Q: What does HISS + transition-state theory with a kT/h prefactor give for an interfacial Si dangling bond with two Si and one Ge neighbours at HfO2/SiO2 on Si0.75Ge0.25(001) coherently strained to Si (0.4 Å into the Si0.75Ge0.25 from interface 1, the upper (001) face of Si0.75Ge0.25 against SiO2, total charge +1, reaction: Si-H + H on an anion → bare Si + H2) (remark: one path at one site in one model; the reactants have a lower arrangement; the same calculation in HSE06 missed its lab check)?
A: The log10 of the zero-point-corrected forward rate per second (at 125 °C) is -1.1 and the log10 of the zero-point-corrected forward rate per second (at 400 °C) is 4.8.

Q: What does r2SCAN + transition-state theory with a kT/h prefactor give for a Si dangling bond (backed by two C and one N) near the interface of nitrided SiO2 on 4H-SiC(11-20) (0.6 Å into the 4H-SiC from interface 2, total charge +1, reaction: Si-H + H in a bond of the channel → bare Si + H2) (remark: one path at one site in one model; the bonds that change differ from those named; the same calculation in HSE06 missed its lab check)?
A: The log10 of the zero-point-corrected forward rate per second (at 125 °C) is 2.4, the log10 of the zero-point-corrected forward rate per second (at 400 °C) is 6.9, the log10 of the zero-point-corrected reverse rate per second (at 125 °C) is 0.1 and the log10 of the zero-point-corrected reverse rate per second (at 400 °C) is 5.6.